First-principles data

| crystal | space group | system | theory | remark | result |
|---|---|---|---|---|---|
| dimolybdenum carbide | Pbcn, no. 60 | interstitial B diffusion, along [010], the slowest diffusion direction | RPBE + harmonic transition-state theory on rescaled r2SCAN geometries and vibrations | not checked against measurements; one saddle of the network is mostly a move of host atoms, with an assumed prefactor; most of the impurity would be trapped at vacancies, so a measured diffusivity would be lower | log₁₀[D(100 °C)/(m² s⁻¹)] -42.4; log₁₀[D(400 °C)/(m² s⁻¹)] -26.1; log₁₀[D(800 °C)/(m² s⁻¹)] -18.6; activation energy for diffusion from the Arrhenius slope at 400 °C 2.70 eV; log10 of the diffusion pre-exponential factor D_0 (m²/s) at 400 °C -5.8 |
| titanium disilicide | Cmcm, no. 63 | vacancy-mediated migration of Pt, Ti-site substitution plus Ti vacancy, a < c < b cell convention | PBEsol on r2SCAN geometries | not checked against measurements; activation energies built on it missed their lab check | activation energy for migration in the [001] direction 4.00 eV; upper bound on the migration barrier for three-dimensional diffusion 6.26 eV; highest transition-state energy among the impurity hops, referenced to the ground-state impurity–vacancy complex 3.88 eV |